Simulation summary

| formula | space group | system | functional | S (n_e = 10¹⁹ cm⁻³, T = 900 K, constant τ) [μV K⁻¹] | transport effective mass at an electron density of 10¹⁹ cm⁻³ and 900 K [m₀] | electron Fermi-surface complexity factor (carrier density 10¹⁹ cm⁻³, T = 900 K) | peak thermoelectric power factor (PF) for electrons at 900 K with a constant relaxation time of 10 fs [μW/(cm K²)] | maximum n-type power factor along the best axis at 900 K (τ = 10 fs) [μW/(cm K²)] | peak σS² along the most favorable axis relative to σS² along the least favorable axis at equal n-type doping (900 K) |
|---|---|---|---|---|---|---|---|---|---|
| monoclinic InSc₃S₆ | C2/c, monoclinic | temperature: 900, bands: hse06, doping: 19 | Boltzmann transport at a constant relaxation time (r2SCAN's bands fitted to HSE06's, with spin-orbit coupling) | -502 | 0.97 | 2.2 | 40.3 | 72.1 | 5.8 |
| tetragonal InZn₂AgSe₄ | I4̄2m, tetragonal | temperature: 900, bands: hse06, doping: 19 | Boltzmann transport at a constant relaxation time (r2SCAN's bands fitted to HSE06's, with spin-orbit coupling) | -188 | 0.16 | 0.8 | 6.7 | 6.7 | 1.0 |
| cubic ordered In₀.₇₅Al₀.₂₅P | P4̄3m, cubic | temperature: 900, bands: hse06, doping: 19 | Boltzmann transport at a constant relaxation time (r2SCAN's bands fitted to HSE06's, with spin-orbit coupling) | -260 | 0.25 | 1.0 | 88.3 | 88.3 | 1.0 |
| BiSc3S6 | P21/m | temperature: 900, bands: hse06, doping: 19 | Boltzmann transport at a constant relaxation time (r2SCAN's bands fitted to HSE06's, without spin-orbit coupling) | -496 | 1.43 | 1.2 | 28.7 | 51.8 | 3.3 |